crystal; symmetry; system; theory; remark; result
Ge; -; -; DFT (PBE); doubtful; density of states within about 0.2 eV of the Fermi level 0.028 states/eV per atom
MgSn2O3; P21/m; Au substituting for Mg, 1 in 4; HSE06@PBE; -; "computed widest gap near the Fermi level 1.554 eV; computed gap between filled and empty levels 1.554 eV; net spin moment of the cell 1 μB; largest spin moment on one atom 0.456 μB"
monoclinic hafnium tin oxide HfSn3O8; C2/m; -; SevenNet-l3i5 (machine-learned potential); -; volume 13 Å³/atom
monoclinic ordered In2S1.5Te1.5; Cm; two-dimensional (2D) nanosheet, 1 layer; PBE+D3(BJ); doubtful; electron affinity 5.2 eV